Simulation summary

formula	space group	case	method	near-Fermi-level density of states (DOS, window half-width ≈ 0.2 eV) [states/eV per atom]
IrSb	P63/mmc	(11-20) surface, 12.0 Å film	optPBE-vdW	0.432